Calculations on a PbBi2Te4/HfNBr van der Waals heterostructure with r2SCAN+rVV10 with HSE06 band edges yield a CBO (top layer relative to the bottom layer) of -0.919 eV.
With r2SCAN+rVV10 with HSE06 band edges, we obtain for MgCl2 on MoO3 a CBO (top layer relative to the bottom layer) of 4.83 eV.
Calculations on a MoTe2/SnSe2 van der Waals heterostructure with r2SCAN+rVV10 with HSE06 band edges (remark: unreliable, as it has next to no gap) yield a CBO (top layer relative to the bottom layer) of 1.15 eV.
Calculations on a Ca(OH)2/WTeS van der Waals heterostructure with r2SCAN+rVV10 with HSE06 band edges yield a CBO (top layer relative to the bottom layer) of 3.37 eV.